Simulation summary

rhombohedral InGaBi2 [No. 160], on the lattice of InGaSb2 by r2SCAN meta-GGA → mean nearest-neighbour distance 2.725 Å, mean distance between the bismuth site and the 4 closest atoms 2.753 Å
C4H8N10O8 [P-1], at 3 GPa by rVV10 → orientationally averaged effective hole mass (harmonic average) 3.135 m0
monoclinic Pb3ZrTi2O9 [No. 6], +0.8% uniaxial strain along [001] by r2SCAN meta-GGA → average volume per atom 14 Å3/atom
RbIBr [Cm] by r2SCAN meta-GGA (remark: doubtful) → conduction-band effective mass 0.80 m0
monoclinic manganese sulfate (MnSO4) [No. 15] by DFT (PBEsol) (remark: not the ground state) → net magnetic moment μ 0.8 Bohr magnetons per atom
monoclinic Al5GaPN2Sb3 [No. 8] by SevenNet-0 (machine-learned potential) → average volume per atom 20 Å3/atom
tetragonal FeCuGa2 [No. 123], +2.4% uniaxial strain along [001], other dimensions held by DFT (PBEsol) → density of states N(E) averaged over approximately E_F ± 0.2 eV 0.585 states/eV per atom, average band velocity magnitude at E_F 3.891 10⁵ m/s, degree of spin polarisation around E_F -42.32 %, largest local magnetic moment (spin contribution) 1.681 μB, magnetocrystalline anisotropy energy (positive for an easy axis) 0.063 meV atom⁻¹, uniaxial magnetocrystalline anisotropy constant K_u (positive for easy axis) 0.788 MJ/m³
tetragonal Co4Al3Ga [No. 123], at 10 GPa by DFT (PBEsol) → average volume per atom 11 Å3/atom
CaIrPb2 [Cmcm] by vdW-DF-cx → computed VBM–CBM gap 0.0 eV
tetragonal In2SiO [No. 122] by TPSS (remark: doubtful: it includes the strain energy of another functional's geometry) → formation energy -0.4 eV/atom
tetragonal Mn4Pd5 [No. 139] by PBEsol+DMFT (remark: not the ground state) → max. long-lived d moment (PM state) 3.883 μB, maximum instantaneous local moment of a d shell 3.979 μB
chalcopyrite copper aluminum disulfide, +2% biaxial strain in the (110) plane by MACE-MPA-0 (machine-learned potential) → E_strained − E_unstrained 6.546 meV atom⁻¹, mean in-plane normal stress in the tension-positive convention 2.758 GPa